With PBEsol+D3(BJ), we obtain for monoclinic In2AlGaP3As in Cm a calculated band-gap energy of 0.78 eV.